DFT results

[DFT (PBEsol)] Al₂NiCo in P4/mmm: lowest optical phonon at the zone centre (negative if imaginary) = 187.2 cm⁻¹
[PET-OMat-S (machine-learned potential)] ordered Ga₀.₅Al₀.₅P in P3m1: volume = 20.9 Å³ per atom
[MACE-MPA-0 (machine-learned potential)] In2GaAlSb4 in P-4m2, +2.4% biaxial strain in the (001) plane: energy relative to the unstrained cell = 6.109 meV/atom, mean in-plane stress, positive in tension = 1.217 GPa
[DFT (PBEsol)] TiIrCoAl in P4mm: lattice constant a = 3.005 Å, lattice constant c = 5.782 Å, density = 10.37 g/cm³, mean distance to the nearest neighbour = 2.537 Å
[DFT (PBE)] NiCu₂O₃ in P4₂/mmc, +2.4% uniaxial strain along [110]: computed band gap = 0.00 eV
[DFT (PBE)] Mn3Au3O8 in R32 (remark: doubtful): lattice constant c = 9.881 Å
[hybrid DFT (HSE06)] SnCa₆GeO₂ in P4/mmm: computed band gap = 0.41 eV
[revPBE] ZnNi₂C in Fm3̄m: density of states within about 0.2 eV of the Fermi level = 0.871 states/eV per atom, mean Fermi velocity = 2.801 10⁵ m/s